aqueous-phase rupture of the Si–O linkage by the HF$_{2}$⁻ ion in zirconium silicate modeled as the cluster Si(OH)$_{3}$-OZr(OH)$_{3}$, associative pathway, 3 additional explicit waters, etchant concentration 1 mol/L; B3LYP-D4/C-PCM (remark: this method missed its lab check; the metal has fewer neighbors than in many solids, so may react far more easily than its film; the metal may hold too few waters; forms with a further bridge, which can be much lower, were left out); Gibbs free energy increase at 25 °C between the two points that define the ωB97M-V barrier: 70.8 kJ/mol
the aqueous cleavage of the Ge-Ge bond of Ge(GeH3)(OH)2-GeH3 (a cluster model of germanium) by H2F3⁻, 3 further explicit waters, etchant at 1 mol/L, associative path; B3LYP-D4/C-PCM (remark: this method missed its lab check; ωB97M-V's barriers for Ge and SiGe are far above those from measured etch rates); Gibbs free energy increase at 25 °C between the two points that define the ωB97M-V barrier: 124.3 kJ/mol
acid hydrolysis of the Si–O bond in the SiO$_{2}$ cluster model Si(OH)$_{2}$F-OSi(OH)$_{3}$ by aqueous H$_{3}$O⁺, associative pathway, 3 additional explicit waters, etchant concentration 1 mol/L; B3LYP-D4/C-PCM (remark: this method missed its lab check; probably too high, as the hydronium must stay beside the bond); Gibbs free energy increase at 25 °C between the two points that define the ωB97M-V barrier: 69.6 kJ/mol
the aqueous cleavage of the Si-Ge bond of SiH2(GeH3)-GeH3 (a cluster model of SiGe) by OH⁻, 3 further explicit waters, etchant at 1 mol/L, associative path; B3LYP-D4/C-PCM (remark: this method missed its lab check; ωB97M-V's barriers for Ge and SiGe are far above those from measured etch rates); Gibbs free energy increase at 25 °C between the two points that define the ωB97M-V barrier: 64.2 kJ/mol
the aqueous cleavage of the Si-Ge bond of SiH2(OH)-Ge(SiH3)3 (a cluster model of SiGe) by HF2⁻, 3 further explicit waters, etchant at 1 mol/L, associative path; B3LYP-D4/C-PCM (remark: this method missed its lab check; rough, as its top isn't a saddle; ωB97M-V's barriers for Ge and SiGe are far above those from measured etch rates); Gibbs free energy increase at 25 °C between the two points that define the ωB97M-V barrier: 63.7 kJ/mol
aqueous cleavage of the B-O bond of B(OH)2-OSi(OH)3 (a cluster model of borosilicate glass) by HF with H3PO4, 3 extra explicit H2O, [preassociated etchant] = 1 M, associative mechanism; B3LYP-D4/C-PCM (remark: this method missed its lab check); Gibbs free energy increase at 25 °C between the two points that define the ωB97M-V barrier: 40.1 kJ/mol
Ge–Si bond cleavage in Ge(GeH$_{3}$)$_{2}$(OH)-SiH$_{3}$ (a cluster model of SiGe) by HF in aqueous solution, microsolvated by 3 additional H2O, c(etchant) = 1 mol/L, direct path without an adduct; B3LYP-D4/C-PCM (remark: this method missed its lab check; ωB97M-V's barriers for Ge and SiGe are far above those from measured etch rates); Gibbs free energy increase at 25 °C between the two points that define the ωB97M-V barrier: 156.9 kJ/mol
Ga–As bond cleavage in Ga(OH)$_{2}$(H$_{2}$O)-AsH$_{2}$ (a cluster model of GaAs) by H$_{3}$PO$_{4}$ in aqueous solution, 3 additional explicit H₂O, etchant at 1 mol L⁻¹, path starting with binding of the new group at the metal center; B3LYP-D4/C-PCM (remark: this method missed its lab check; the metal has fewer neighbors than in many solids, so may react far more easily than its film; the metal may hold too few waters; ωB97M-V's barriers on metals are below measured ones); Gibbs free energy increase at 25 °C between the two points that define the ωB97M-V barrier: 65.8 kJ/mol
the aqueous cleavage of the Si-O bond of Si(OH)3-OH by HF with H3O⁺, 3 further explicit waters, etchant at 1 mol/L, its parts already together, associative path; B3LYP-D4/C-PCM (remark: this method missed its lab check); Gibbs free energy increase at 25 °C between the two points that define the ωB97M-V barrier: 63.3 kJ/mol
aqueous-phase H$_{2}$SO$_{5}$ oxidation of the Si(SiH$_{3}$)$_{2}$(OH)-SiH$_{3}$ cluster model of Si at its Si-Si bond, nonconcerted oxidation, 3 additional explicit H₂O, 1 M preformed etchant complex; B3LYP-D4/C-PCM (remark: this method missed its lab check); Gibbs free energy increase at 25 °C between the two points that define the ωB97M-V barrier: 85.8 kJ/mol
OH⁻-induced B–O cleavage of the anionic cluster [B(OH)$_{2}$F-OSiH$_{3}$]⁻ (a borosilicate glass model) in water, reactants plus 3 explicit H2O, etchant conc. 1 M, dissociative mechanism; B3LYP-D4/C-PCM (remark: this method missed its lab check; continuum solvation is poor at so high a charge); Gibbs free energy increase at 25 °C between the two points that define the ωB97M-V barrier: 72.0 kJ/mol
oxidation of the Ge–H bond in GeF$_{3}$-H by H$_{2}$O$_{2}$ in aqueous solution, multistep oxidation in 1 M etchant with 3 extra explicit solvent waters; B3LYP-D4/C-PCM (remark: this method missed its lab check; ωB97M-V's barriers for Ge and SiGe are far above those from measured etch rates); Gibbs free energy increase at 25 °C between the two points that define the ωB97M-V barrier: 97.1 kJ/mol
aqueous Si-O bond rupture in the Si(NH$_{2}$)(OH)$_{2}$-OSiH$_{3}$ cluster model of Si oxynitride with F⁻ as the etching species, associative pathway, 3 additional explicit waters, etchant concentration 1 mol/L; B3LYP-D4/C-PCM (remark: this method missed its lab check); Gibbs free energy increase at 25 °C between the two points that define the ωB97M-V barrier: 73.1 kJ/mol
the aqueous oxidation of the Si-Si bond of SiH2(OH)-Si(SiH3)2GeH3 (a cluster model of SiGe) by HO2⁻, 3 further explicit waters, etchant at 1 mol/L, multistep oxidation; B3LYP-D4/C-PCM (remark: this method missed its lab check); Gibbs free energy increase at 25 °C between the two points that define the ωB97M-V barrier: 40.5 kJ/mol
wet-etch step in which aqueous H$_{2}$PO$_{4}$⁻ breaks the Si-O bond of the SiO$_{2}$ cluster model SiF$_{3}$-OSi(OH)$_{3}$, associative pathway, 3 additional explicit waters, etchant concentration 1 mol/L; B3LYP-D4/C-PCM (remark: this method missed its lab check); Gibbs free energy increase at 25 °C between the two points that define the ωB97M-V barrier: 43.2 kJ/mol
aqueous cleavage of the Hf-O bond of Hf(OH)3-OZr(OH)3 (a cluster model of doped or mixed HfO2) by water, hydrolyzed in pure water, 3 more waters included explicitly; B3LYP-D4/C-PCM (remark: this method missed its lab check; the metal has fewer neighbors than in many solids, so may react far more easily than its film; the metal may hold too few waters; ωB97M-V's barriers on metals are below measured ones; forms with a further bridge, which can be much lower, were left out); Gibbs free energy increase at 25 °C between the two points that define the ωB97M-V barrier: 48.0 kJ/mol
reaction of HCl with the hafnium silicate model compound HfF$_{3}$-OSi(OH)$_{3}$ to break the Hf–O bond under aqueous conditions, 3 additional explicit water molecules, 1 M preassociated etchant, incoming ligand binds to the metal first; B3LYP-D4/C-PCM (remark: this method missed its lab check; the metal has fewer neighbors than in many solids, so may react far more easily than its film; the metal may hold too few waters; ωB97M-V's barriers on metals are below measured ones; forms with a further bridge, which can be much lower, were left out); Gibbs free energy increase at 25 °C between the two points that define the ωB97M-V barrier: 46.3 kJ/mol
Ge-H oxidation of Ge(GeH$_{3}$)$_{2}$(OH)-H (Ge cluster model) by H$_{2}$O$_{2}$(aq), concerted oxidation with 3 additional explicit waters, etchant concentration 1 mol L⁻¹; B3LYP-D4/C-PCM (remark: this method missed its lab check; B3LYP-D4 and ωB97M-V disagree, so the saddle may be misplaced; ωB97M-V's barriers for Ge and SiGe are far above those from measured etch rates); Gibbs free energy increase at 25 °C between the two points that define the ωB97M-V barrier: 109.0 kJ/mol
the aqueous cleavage of the Nb-N bond of NbO(OH)2-NHNbO(OH)2 (a cluster model of the oxidised surface of a nitride of Nb) by acid hydrolysis with H3O⁺, 3 further explicit waters, etchant at 1 mol/L, hydrolysis; B3LYP-D4/C-PCM (remark: this method missed its lab check; rough, as its top isn't a saddle; the metal has fewer neighbors than in many solids, so may react far more easily than its film; the metal may hold too few waters; ωB97M-V's barriers on metals are below measured ones; forms with a further bridge, which can be much lower, were left out); Gibbs free energy increase at 25 °C between the two points that define the ωB97M-V barrier: 22.8 kJ/mol
aqueous-phase scission by H$_{3}$PO$_{4}$ of the Ga–O linkage in the [Ga(OH)$_{3}$–OSi(OH)$_{3}$]⁻ cluster representing a silicate of gallium, 3 additional explicit H₂O, etchant at 1 mol L⁻¹, path starting with binding of the new group at the metal center; B3LYP-D4/C-PCM (remark: this method missed its lab check; the metal has fewer neighbors than in many solids, so may react far more easily than its film; the metal may hold too few waters; ωB97M-V's barriers on metals are below measured ones; forms with a further bridge, which can be much lower, were left out); Gibbs free energy increase at 25 °C between the two points that define the ωB97M-V barrier: 27.2 kJ/mol
Si–N bond cleavage in Si(NH$_{2}$)$_{3}$-NHCH$_{3}$ (a cluster model of SiCN) by HF together with H$_{3}$O⁺ in aqueous solution, 3 extra explicit H2O, [preassociated etchant] = 1 M, associative mechanism; B3LYP-D4/C-PCM (remark: this method missed its lab check; probably overstates the barrier, as another protonated group would leave first; ωB97M-V's Si-N barriers are far below those from measured etch rates); Gibbs free energy increase at 25 °C between the two points that define the ωB97M-V barrier: 37.8 kJ/mol
wet chemical oxidation of the Si-Si bond in silicon (cluster model SiH(OH)$_{2}$-SiH$_{3}$) by aqueous HO$_{2}$⁻, multistep oxidation in 1 M etchant with 3 extra explicit solvent waters; B3LYP-D4/C-PCM (remark: this method missed its lab check); Gibbs free energy increase at 25 °C between the two points that define the ωB97M-V barrier: 34.0 kJ/mol
NH$_{3}$-assisted Zr-O hydrolysis step in aqueous etching of ZrO$_{2}$ (modeled by the Zr(OH)$_{3}$-OZr(OH)$_{3}$ cluster), 3 more waters included explicitly, 1 mol dm⁻³ etchant, proceeds by hydrolysis; B3LYP-D4/C-PCM (remark: this method missed its lab check; rough, as its top isn't a saddle; the metal has fewer neighbors than in many solids, so may react far more easily than its film; the metal may hold too few waters; ωB97M-V's barriers on metals are below measured ones; forms with a further bridge, which can be much lower, were left out); Gibbs free energy increase at 25 °C between the two points that define the ωB97M-V barrier: 40.2 kJ/mol
OH⁻-induced Si–N scission of Si(OSiH$_{3}$)$_{2}$(OH)-NHSiH$_{3}$ (SiON cluster model) in water, associative pathway, 3 additional explicit waters, etchant concentration 1 mol/L; B3LYP-D4/C-PCM (remark: this method missed its lab check; ωB97M-V's Si-N barriers are far below those from measured etch rates); Gibbs free energy increase at 25 °C between the two points that define the ωB97M-V barrier: 68.1 kJ/mol